{"formula": "β-Si3N4(0001) with NH2 and NH coverages of 6.0 and 6.0 nm⁻²", "case": "gain peak (mostly the scissor of NH2 bonded to Hf and Si) in the infrared difference spectrum (after less before, reacting groups only, field normal to the surface, 20 cm-1 line width) of the step N-HfCl3* + NH3 → N-HfCl2(NH2)* + HCl (earlier: HfCl4 binds at N-H and loses Cl as HCl), cell covering 1.5 square nanometres", "xc": "r²SCAN+rVV10", "remark": "not checked against measurements; the product may have lower forms", "IR intensity gain per cell, expressed as a single line of equal peak height [km/mol]": 13}
{"formula": "dissociation of aqueous [Pd(NH3)(H2O)3]²⁺ into [Pd(NH3)(OH)(H2O)2]⁺ and H⁺", "xc": "r²SCAN-D4/SMD//B3LYP-D4 with no outer waters and a literature proton hydration energy", "remark": "the same calculation in ωB97M-V/SMD missed its lab check; the method's mean absolute error on like measurements is 4.0 log units", "acidity constant pK_a at 25 °C": -0.4}
{"formula": "an O vacancy near the interface of amorphous Al2O3 on β-Ga2O3(-201)", "case": "0.7 Å into the amorphous Al2O3 from interface 2, total charge 0, reaction: the O vacancy + H2 → 2 H on its cations", "xc": "r²SCAN + harmonic transition-state theory", "remark": "one path at one site in one model; only H's modes are counted; no tunnelling; not checked against measurements", "ratio of forward rate constants for H and D, k_f(H)/k_f(D), at 125 °C": 3.7, "ratio of forward rate constants for H and D, k_f(H)/k_f(D), at 400 °C": 2.5, "H/D KIE for the reverse step at 125 °C": 2.5, "H/D KIE for the reverse step at 400 °C": 1.8}
{"formula": "aqueous half-reaction [Co(C2H3O2)(H2O)5]²⁺ + e⁻ ⇌ [Co(C2H3O2)(H2O)5]⁺", "case": "ligand, in any protonation state: acetate", "xc": "LC-ωPBE-D3(BJ)/SMD//B3LYP-D4 with no outer waters and a literature proton hydration energy", "remark": "the same calculation in ωB97M-V/SMD missed its lab check; the method's mean absolute error on like measurements is 0.44 V", "standard reduction potential vs. SHE [V]": 2.14}